{"formula": "Ge3Se2O4", "sg": "C2", "xc": "DFT-PBE", "remark": "doubtful", "hole mass (harmonic mean over directions) [m_e]": 1.586}
{"formula": "Cd2ZnTe3", "sg": "Cm", "case": "-1% [001] uniaxial strain", "xc": "mBJ", "hole mass (harmonic mean over directions) [m_e]": 0.323}
{"formula": "antifluorite Li2Te", "case": "at 0.5 gigapascals", "xc": "RPBE", "hole mass (harmonic mean over directions) [m_e]": 0.488}
{"formula": "PbZn5S6", "sg": "P3m1", "xc": "DFT-PBEsol", "hole mass (harmonic mean over directions) [m_e]": 0.535}
{"formula": "AlB2N3", "sg": "Fmm2", "xc": "DFT-r2SCAN", "hole mass (harmonic mean over directions) [m_e]": 1.108}
{"formula": "ScAlO3", "sg": "Cm", "xc": "DFT-PBE", "hole mass (harmonic mean over directions) [m_e]": 3.220}
{"formula": "NaSi", "sg": "C2/c", "case": "(001) biaxial strain, ε = +0.8%", "xc": "DFT-PBEsol", "hole mass (harmonic mean over directions) [m_e]": 0.649, "energy relative to the unstrained cell [meV/atom]": -0.038, "mean in-plane stress, positive in tension [GPa]": 0.179}
{"formula": "Cs2Ag2SiGeO6", "sg": "C2", "xc": "DFT-PBE", "hole mass (harmonic mean over directions) [m_e]": 1.162}